Computed values

Calculations on Ba2ZrNbO6 (P-6m2) (gap: HSE06, wavelength: 589, thickness: 500) with r2SCAN with independent particles and HSE06's gap yield a difference in optical absorption threshold between polarizations of 0.00 eV, an α at λ = 589 nm of 0.00 per μm, a photovoltaic efficiency limit for an absorber thickness of 500 nm of 10.9 % and an ε∞ (IPA) of 4.92.

Calculations on NbRh3 (P63/mmc) with DFT-r2SCAN yield a calculated bandgap energy of 0.00 eV.

Calculations on KZr3O2N2 (R-3m) with DFT-r2SCAN yield a shear modulus of elasticity of 92 GPa and a Young's modulus of elasticity of 231 GPa.

With DFT-r2SCAN, we obtain for BaPt3P2 (C2/m) a shear modulus of elasticity of 31 GPa and a Young's modulus of elasticity of 86 GPa.

Calculations on Pb3Hf5Si8O32 (P-4m2) with DFT-HSE06 yield a calculated fundamental gap including spin–orbit effects of 3.15 eV.

With HSE06, on the structure from r2SCAN+U, of the electrons alone, at long wavelengths, we obtain for CaNdNiTaO6 (P-1) a refractive index anisotropy (Δn) of 0.040 and an index of refraction (n) of 2.068.

Calculations on LiCuO2 (C2/c) with r2SCAN+U yield a mass density of 4.67 g/cm³ and an energy above the lowest-energy combination of other phases of 28 meV per atom.

With DFT-r2SCAN, we obtain for CsSc2W6Si6N18 (C2/m) a calculated bandgap energy of 0.00 eV.

With DFT-r2SCAN, we obtain for La9O9(O3)(O2)4 (C2/m) a maximum on-site magnetic moment of 0.30 μB, a magnetization of 0.00 T and an E(lowest non-FM order) − E(FM) of -1 meV per magnetic atom.

Calculations on Ni21In14Sn5Sb2 (P6/mmm) with DFT-r2SCAN yield a bulk modulus B0 of 120 GPa.

With r2SCAN+rVV10, we obtain for Na2Si2O5 (P2/c) a net magnetization of 0.00 μB/atom.

Calculations on Zr3AlGe2Si3(132) surface (Cmcm) with DFT-r2SCAN yield a γ_surf of 1.65 J m⁻².

Calculations on a neutral O vacancy in Li6MnO4 (P42/nmc) (O-rich) with r2SCAN+U yield a formation enthalpy of 6.32 eV.

Calculations on MnTi6C3O6 (P-31m) with DFT-r2SCAN (remark: the magnetic order is undecided) yield a net magnetization of 0.00 μB/atom.

With the study of a molecule's splitting in DFT (r2SCAN, on a path from the gas that only a learned potential relaxed), we obtain for RbWO3(111) surface (Fd-3m) (remark: on the first side of (111)) a kinetic barrier to dissociative adsorption of H2 gas with the r2SCAN meta-GGA of 0 eV.

Calculations on Pd2PtAl6 (P-3m1) (compare: elements) with DFT-PBEsol yield a PBEsol equilibrium volume of 17.03 Å3/atom and an E_form at the PBEsol level of -0.696 eV atom⁻¹.

With r2SCAN+rVV10, we obtain for ZrIBr2 (C2) a volume of 32.9 Å3/atom.

With DFT-r2SCAN, we obtain for RuOF2 (Cc) an E_f of -1.66 eV atom⁻¹.

Calculations on Ca5Sn2 (Cccm) with DFT-r2SCAN yield an E_f of -0.61 eV atom⁻¹.

Calculations on K2SbOF5 (P31) with r2SCAN+rVV10 yield a net magnetization of 0.00 μB/atom.

Calculations on SrScHf2N4 (C2/m) with DFT-r2SCAN yield a volume of 12.9 Å3/atom.

With DFT-r2SCAN, we obtain for LaAg7Zn5 (Imm2) a volume of 17.5 Å3/atom.

As measured, MgSe (Fm-3m) has an electronic permittivity of 5.9 (rock salt). Calculations on rocksalt magnesium selenide (Fm-3m) with DFT-r2SCAN yield a r2SCAN electronic dielectric constant of 5.76.

With DFT-r2SCAN, we obtain for V5B6 (I41/amd) a net magnetization of 0.00 μB/atom.

Calculations on a neutral Nb vacancy in MgNb2O4 (Pnnm) (Nb-rich) with DFT-r2SCAN yield a formation enthalpy of 3.68 eV.

With r2SCAN+U+rVV10, we obtain for Co2MoO4(TeO3) (R3) a mass density of 4.70 g/cm³ and an energy above the lowest-energy combination of other phases of 41 meV per atom.

With DFT-r2SCAN, we obtain for Cr5B4(121) surface (Immm) a workfunction of 5.05 eV.

Calculations on Cu2ZnSnTe3Se (Cm) with r2SCAN+rVV10 yield a bulk modulus B0 of 57 GPa.

With r2SCAN+U, we obtain for Ba16LaCu7TaTe7O48 (P2/m) (remark: the magnetic order is undecided) a net magnetization of 0.01 μB/atom.

With r2SCAN+rVV10, we obtain for BaSnSb2(110) surface (I4/mcm) a γ_surf of 0.60 J m⁻².

Calculations on the (121) surface of CuTiO3 (Imm2) with r2SCAN+U (remark: may be polar) yield a γ_surf of 1.09 J m⁻².

With DFT-r2SCAN, we obtain for MnBe2P2 (P-4m2) a volume of 15.2 Å3/atom.